Computed values

Co8Al in I4/mmm, #139
functional: r²SCAN
formation energy: -0.07 eV/atom

BaCoTeO6 in C2/c
functional: r2SCAN+U
formation energy: -1.70 eV/atom

Tl2MnSe2 in C2/m, #12
functional: r2SCAN+rVV10
formation energy: -0.61 eV/atom

InSiTe3 in P-31m, #162
functional: r2SCAN+rVV10
formation energy: -0.30 eV/atom

A15 Ti3Ir
functional: r²SCAN
formation energy: -0.61 eV/atom

potassium hexafluorobismuthate in P4_2/mcm, #132
functional: PBE
formation energy: -2.21 eV/atom

SnGeF8 in Cmmm, #65
functional: r2SCAN+rVV10
formation energy: -2.62 eV/atom

Mg3Zr2N3 in I4/mmm, #139
functional: LDA
formation energy: -1.28 eV/atom